Task: estimate the r²SCAN result for monoclinic Ca2Sb2O2Se3 (space group C2/m).
Answer: mean atomic volume 22 A^3/atom

Q: What does HSE give for monoclinic La3B2N3 (space group P2/m)?
A: The calculated VBM–CBM gap is 0.0 eV.

Q: What does r²SCAN give for trigonal NdSmO2Se (space group P3m1)?
A: The first-neighbor distance r(Sm–O) is 2.33 Å, the first-neighbor distance r(Nd–O) is 2.38 Å and the first-neighbor distance r(Sm–Se) is 3.04 Å.

Q: What does r²SCAN give for monoclinic BaCu3Zn (space group P2_1/m)?
A: The interband ε2 at 0.5 eV is 36, the interband ε2 at 0.75 eV is 39, the interband ε2 at 1 eV is 30, the interband ε2 at 1.25 eV is 29, the interband ε2 at 1.5 eV is 26 and the interband ε2 at 2 eV is 13.